Simulation summary

- Nb3CoNi4Si4 (Pm): PBE density of states within about 0.4 eV of the Fermi level 0.709 states/eV per atom
- CrN₄NbW₂ (P3m1, No. 156): r2SCAN+rVV10 density of states within about 0.4 eV of the Fermi level 0.471 states/eV per atom
- As₅PV₆ (P6̄2m, No. 189): r²SCAN density of states within about 0.4 eV of the Fermi level 0.663 states/eV per atom
- SiZr₃ (P4₂/n, No. 86): r²SCAN density of states within about 0.4 eV of the Fermi level 0.918 states/eV per atom
- Nb3CB2 (Amm2): PBEsol density of states within about 0.4 eV of the Fermi level 0.397 states/eV per atom
- HgVAl4Se8 (F-43m): PBEsol density of states within about 0.4 eV of the Fermi level 0.250 states/eV per atom, spin polarisation near the Fermi level 91.49 %, largest spin moment on one atom 2.430 μB
- Al₅Ir (R3̄c, No. 167): BLYP density of states within about 0.4 eV of the Fermi level 0.412 states/eV per atom
- SnSi7C4Ge4 (P3m1), at 10 GPa: r²SCAN (remark: doubtful: the cells may differ in a second way, such as a distortion that only some of them made, so their differences needn't come from the stated change) density of states within about 0.4 eV of the Fermi level 0.260 states/eV per atom